DFT results

Sc-doped antipolar orthorhombic Pbca ZrO₂ with 6.25% Sc on the cation sites and 1.56% charge-compensating O vacancies on the O sites, epitaxial constraint: polar phase (001), biaxial strain +1%, orientation of lowest energy for this phase, 1 SQS, Zr₃₀Sc₂O₆₃ by DFT (PBEsol) (remark: not checked against measurements) → relative energy (polar Pca2_1 film = 0) -11.6 meV per formula unit
monoclinic (P21/c) HfO2 with Sr on 3.12% of the cation sites and compensating vacancies on 1.56% of the O sites, clamped to the polar phase's (001) plane at -3% biaxial strain, in its own lowest orientation, one quasi-random Hf31SrO63 cell by r2SCAN meta-GGA (remark: not checked against measurements) → relative energy (polar Pca2_1 film = 0) -38.1 meV per formula unit
Ba-doped tetragonal (P42/nmc) HfO₂ with Ba on 3.12% of cation sites and compensating vacancies on 1.56% of O sites, epitaxial constraint: polar phase (001), biaxial strain +1%, orientation of lowest energy for this phase, 1 SQS, Hf₃₁BaO₆₃ by HSE06 on r2SCAN+rVV10 geometries (remark: the same calculation in r2SCAN+rVV10 missed its lab check; the tetragonal cell is distorted, and is tetragonal only on average) → relative energy (polar Pca2_1 film = 0) 72.4 meV per formula unit
polar o-Hf₀.₅Zr₀.₅O₂ with 6.25% of the cations replaced by Ce, epitaxial constraint: polar phase (001), biaxial strain -3%, orientation of lowest energy for this phase, 1 SQS, Hf₁₅Zr₁₅Ce₂O₆₄ by DFT-LDA (remark: not checked against measurements) → relative energy (polar Pca2_1 film = 0) -63.0 meV per formula unit